W (110), bare, reaction ZrCl4 → ZrCl3* + Cl* at a full inhibitor layer of butanethiol (bound by BuSH → C4H9S* + ½ H2; 6.1 per nm²), 1.48 nm² cell, gas at 10 Pa by transition-state theory on rev-vdW-DF2//r²SCAN+rVV10 (remark: not checked against measurements; from a constrained structure, not a true saddle; the final products' energy is unknown; the top may be a constrained point on the way into the layer; with estimated vibrations) => log10 of the net rate per site in s⁻¹ at 150 °C, for this reaction in the absence of competing ones -45.6, log10 of the net rate per site in s⁻¹ at 250 °C, for this reaction in the absence of competing ones -36.9, log10 of the net rate per site in s⁻¹ at 350 °C, for this reaction in the absence of competing ones -31.0